Simulation summary

Calculations on Ag diffusion within the Σ5 symmetric tilt grain boundary with (310) boundary plane and [001] tilt axis in fcc Au with RPBE (remark: the same calculation in r2SCAN missed its lab check) yield a relative energy of substitutional Ag, referenced to the most stable Ag state there of 0.00 eV, an E(Ag_Au + V_Au pair) − E(most stable Ag state there) of 0.07 eV and an energy difference between the Ag interstitial or interstitialcy and the most stable state of Ag there of 0.61 eV.